{"compound": "Ru2Bi3ScO9", "space_group": "C2/m", "system": "under 10 GPa pressure", "method": "DFT (PBEsol)", "magnetization M [Bohr magnetons per atom]": 0.1}